Simulation summary

PBE run on rock-salt ScN(001) surface [Fm-3m], thickness t = 8.9 Å finished: ionization energy = 3.49 eV
PBEsol run on rock-salt RbH [Fm-3m], (110) surface, 16.8 Å film finished: ionization energy = 3.16 eV
LDA run on W3MoS7Te [Cm], nanosheet, layer count 2 (remark: doubtful) finished: ionization energy = 4.90 eV
PBE0@PBE run on rock-salt RbBr(110) surface [Fm-3m], thickness t = 19.4 Å finished: ionization energy = 6.78 eV